Computed values

| crystal | method | remark | result |
|---|---|---|---|
| lone Co ad-atom on Pd(100) | transition-state theory on r2SCAN+rVV10 with PBEsol's prefactor | this method missed its lab check on barriers; the slab's magnetism may be an artefact | rate per path of hopping in the easiest direction (25 °C) 0.00053 s⁻¹; rate per path of hopping in the easiest direction (100 °C) 0.83 s⁻¹; rate per path of hopping in the easiest direction (250 °C) 3700 s⁻¹; rate per path of hopping in the easiest direction (400 °C) 380000 s⁻¹ |
| isolated F atom on bare Si(100) with tilted surface dimers in p(2×2) order | transition-state theory on rev-vdW-DF2 | the same calculation in r2SCAN+rVV10 missed its lab check on barriers; the prefactor is assumed, and may be tenfold off | rate per path of hopping in the easiest direction (25 °C) 3.6e-15 s⁻¹; rate per path of hopping in the easiest direction (100 °C) 1.4e-09 s⁻¹; rate per path of hopping in the easiest direction (250 °C) 0.0033 s⁻¹; rate per path of hopping in the easiest direction (400 °C) 12 s⁻¹ |
| single Mo adatom on W_1ML/Mo(110) (pseudomorphic) | transition-state theory on r2SCAN+rVV10 | not checked against measurements; the added element's arrangement is assumed | rate per path of hopping in the easiest direction (25 °C) 0.18 s⁻¹; rate per path of hopping in the easiest direction (100 °C) 75 s⁻¹; rate per path of hopping in the easiest direction (250 °C) 73000 s⁻¹; rate per path of hopping in the easiest direction (400 °C) 3.3e+06 s⁻¹ |
| lone ruthenium adatom on Ru(10-10) | transition-state theory on PBEsol | the same calculation in r2SCAN+rVV10 missed its lab check on barriers; functionals disagree on its spin | rate per path of hopping in the easiest direction (25 °C) 6100 s⁻¹; rate per path of hopping in the easiest direction (100 °C) 410000 s⁻¹; rate per path of hopping in the easiest direction (250 °C) 5.1e+07 s⁻¹; rate per path of hopping in the easiest direction (400 °C) 7.3e+08 s⁻¹ |
| a single Cu adatom on monolayer h-BN | transition-state theory on r2SCAN+rVV10 | this method missed its lab check on barriers | rate per path of hopping in the easiest direction (25 °C) 6.5e+09 s⁻¹; rate per path of hopping in the easiest direction (100 °C) 2.1e+10 s⁻¹; rate per path of hopping in the easiest direction (250 °C) 7.6e+10 s⁻¹ |
| single Ru adatom on the Cu(111) surface alloy with 25 at.% Zn in the outermost layer | transition-state theory on r2SCAN+rVV10 | not checked against measurements; the added element's arrangement is assumed | rate per path of hopping in the easiest direction (25 °C) 1.2e+09 s⁻¹; rate per path of hopping in the easiest direction (100 °C) 5.2e+09 s⁻¹; rate per path of hopping in the easiest direction (250 °C) 2.8e+10 s⁻¹; rate per path of hopping in the easiest direction (400 °C) 7.2e+10 s⁻¹ |
| a single Cu adatom on graphene | transition-state theory on rev-vdW-DF2 with r2SCAN+rVV10's prefactor | the same calculation in r2SCAN+rVV10 missed its lab check on barriers; only a scale, as the barrier is under 3 kT | rate per path of hopping in the easiest direction (25 °C) 7e+11 s⁻¹; rate per path of hopping in the easiest direction (100 °C) 7.4e+11 s⁻¹; rate per path of hopping in the easiest direction (250 °C) 7.9e+11 s⁻¹; rate per path of hopping in the easiest direction (400 °C) 8.2e+11 s⁻¹ |
| single Ru adatom on the W(110) surface alloy with 25 at.% Ag in the outermost layer | transition-state theory on r2SCAN+rVV10 | not checked against measurements; the added element's arrangement is assumed | rate per path of hopping in the easiest direction (25 °C) 7.9e-24 s⁻¹; rate per path of hopping in the easiest direction (100 °C) 1.2e-16 s⁻¹; rate per path of hopping in the easiest direction (250 °C) 1.8e-08 s⁻¹; rate per path of hopping in the easiest direction (400 °C) 0.00063 s⁻¹ |
| single Cu adatom on 1 ML pseudomorphic Pt/Ir(111) | transition-state theory on r2SCAN+rVV10 | not checked against measurements; the added element's arrangement is assumed | rate per path of hopping in the easiest direction (25 °C) 2.7e+09 s⁻¹; rate per path of hopping in the easiest direction (100 °C) 1.1e+10 s⁻¹; rate per path of hopping in the easiest direction (250 °C) 5e+10 s⁻¹ |
| a single Rh adatom on bare tetragonal W2N(001), of the β-Mo2N type | transition-state theory on RPBE with rev-vdW-DF2's prefactor | the same calculation in r2SCAN+rVV10 missed its lab check on barriers; the surface is metastable, as it has a lower form | rate per path of hopping in the easiest direction (25 °C) 9.9e-10 s⁻¹; rate per path of hopping in the easiest direction (100 °C) 1.7e-05 s⁻¹; rate per path of hopping in the easiest direction (250 °C) 1.1 s⁻¹; rate per path of hopping in the easiest direction (400 °C) 500 s⁻¹ |
| lone Si ad-atom directly on AlN(10-10), with no layer in between | transition-state theory on r2SCAN+rVV10 | this method missed its lab check on barriers | rate per path of hopping in the easiest direction (25 °C) 1.5e+11 s⁻¹ |
| lone Ir ad-atom on Ni(111) | transition-state theory on RPBE | the same calculation in r2SCAN+rVV10 missed its lab check on barriers; only a scale, as the barrier is under 3 kT | rate per path of hopping in the easiest direction (25 °C) 2.2e+11 s⁻¹; rate per path of hopping in the easiest direction (100 °C) 3.4e+11 s⁻¹; rate per path of hopping in the easiest direction (250 °C) 5.5e+11 s⁻¹; rate per path of hopping in the easiest direction (400 °C) 7.3e+11 s⁻¹ |
| isolated Ir adatom on Rh(111) under 1.5% biaxial tensile strain | transition-state theory on PBEsol | not checked against measurements; functionals disagree on its spin | rate per path of hopping in the easiest direction (25 °C) 1e+07 s⁻¹; rate per path of hopping in the easiest direction (100 °C) 1.3e+08 s⁻¹; rate per path of hopping in the easiest direction (250 °C) 2.2e+09 s⁻¹; rate per path of hopping in the easiest direction (400 °C) 1.1e+10 s⁻¹ |
| a single Mo adatom on Ta(110) with Pb in a quarter of its top layer | transition-state theory on r2SCAN+rVV10 | not checked against measurements; the adatom is metastable, as it's lower once it enters or rearranges the surface; the added element's arrangement is assumed | rate per path of hopping in the easiest direction (25 °C) 2.5e-10 s⁻¹; rate per path of hopping in the easiest direction (100 °C) 7.1e-06 s⁻¹; rate per path of hopping in the easiest direction (250 °C) 0.84 s⁻¹; rate per path of hopping in the easiest direction (400 °C) 540 s⁻¹ |
| single tungsten adatom on the (111) surface of TiN with a full monolayer of oxygen where the next nitrogen layer would be | transition-state theory on r2SCAN+rVV10 | this method missed its lab check on barriers; an idealized termination | rate per path of hopping in the easiest direction (25 °C) 1.2e-10 s⁻¹; rate per path of hopping in the easiest direction (100 °C) 4.1e-06 s⁻¹; rate per path of hopping in the easiest direction (250 °C) 0.63 s⁻¹; rate per path of hopping in the easiest direction (400 °C) 470 s⁻¹ |
| single Mn adatom on θ-TaN(0001), with a full layer of NH in the places of the next N | transition-state theory on RPBE with rev-vdW-DF2's prefactor | the same calculation in r2SCAN+rVV10 missed its lab check on barriers; an idealized termination | rate per path of hopping in the easiest direction (25 °C) 13 s⁻¹; rate per path of hopping in the easiest direction (100 °C) 3000 s⁻¹; rate per path of hopping in the easiest direction (250 °C) 1.5e+06 s⁻¹; rate per path of hopping in the easiest direction (400 °C) 4.6e+07 s⁻¹ |
| lone Mo ad-atom on Co(10-10) | transition-state theory on r2SCAN+rVV10 with RPBE's prefactor | this method missed its lab check on barriers; functionals disagree on its spin; only a scale, as the barrier is under 3 kT | rate per path of hopping in the easiest direction (25 °C) 8.7e+11 s⁻¹; rate per path of hopping in the easiest direction (100 °C) 1.2e+12 s⁻¹; rate per path of hopping in the easiest direction (250 °C) 1.9e+12 s⁻¹; rate per path of hopping in the easiest direction (400 °C) 2.4e+12 s⁻¹ |